DFT results

Al3Ir2La(110) surface [No. 63], 6.2 Å thick film | r2SCAN | electronic density of states near the Fermi level (within about 0.2 eV): 0.510 states/eV per atom
Ni6Ga8Al [R-3], (10-11) surface, 11.1 Å film | PBEsol | electronic density of states near the Fermi level (within about 0.2 eV): 0.432 states/eV per atom
Ta7Mo [R-3m], (11-20) surface, 4.6 Å film | r2SCAN (remark: doubtful) | electronic density of states near the Fermi level (within about 0.2 eV): 1.295 states/eV per atom
Se4SnTa [No. 12], 2D sheet, 2-layer stack | HSE06+D3(BJ) | electronic density of states near the Fermi level (within about 0.2 eV): 0.352 states/eV per atom
Ni4Zn(110) surface [No. 87], 11.7 Å thick film | LDA | electronic density of states near the Fermi level (within about 0.2 eV): 1.528 states/eV per atom | spin polarization P close to the Fermi level: -56.41 % | max. atomic spin moment m_s: 0.462 μB
Ru5V4Zr [No. 123] | PBEsol | electronic density of states near the Fermi level (within about 0.2 eV): 1.121 states/eV per atom | Hill shear modulus: 85.30 GPa | Young's modulus (Voigt–Reuss–Hill average): 229.1 GPa | elastic tensor component C11: 379.6 GPa | elastic tensor component C12: 179.0 GPa | elastic tensor component C13: 182.0 GPa
Co4Pt3Rh(010) surface [No. 12], 6.6 Å thick film | GAM | electronic density of states near the Fermi level (within about 0.2 eV): 1.223 states/eV per atom | spin polarization P close to the Fermi level: -66.92 % | max. atomic spin moment m_s: 2.123 μB
LaSe5Y4(11-20) surface [No. 166], 6.1 Å thick film | PBEsol | electronic density of states near the Fermi level (within about 0.2 eV): 0.630 states/eV per atom
Si2WZr2 [No. 127] | PBEsol | electronic density of states near the Fermi level (within about 0.2 eV): 0.324 states/eV per atom | Hill shear modulus: 122.1 GPa | Young's modulus (Voigt–Reuss–Hill average): 299.9 GPa | elastic tensor component C11: 352.8 GPa | elastic tensor component C12: 116.1 GPa | elastic tensor component C13: 117.2 GPa
Ca4CuIr(001) surface [No. 15], 5.3 Å thick film | PBEsol (remark: doubtful) | electronic density of states near the Fermi level (within about 0.2 eV): 0.672 states/eV per atom
BaS3Sc2(11-20) surface [No. 164], 9.5 Å thick film | PBEsol | electronic density of states near the Fermi level (within about 0.2 eV): 0.513 states/eV per atom
Ca2YAu3 [Cmmm], (010) surface, 15.2 Å film | v2-sregTM | electronic density of states near the Fermi level (within about 0.2 eV): 0.675 states/eV per atom